Calculated properties

compound  symmetry  case  method  result
trigonal Ti₂Au₄N  No. 164  (0001) surface  r²SCAN  work function 4.90 eV
monoclinic Ga₅O₇  No. 7  neutral point defect Vac_Ga, under gallium-rich conditions  r²SCAN  defect formation energy 0.43 eV
MoAsTe2  P-3m1  -  the study of doping limits (r²SCAN+rVV10, against HSE06's band edges)  n-type doping limit below the conduction-band bottom 0.23 eV
monoclinic Ba₃₅GdGe₁₆O₄  No. 6  -  r²SCAN  volume 35.9 Å³ per atom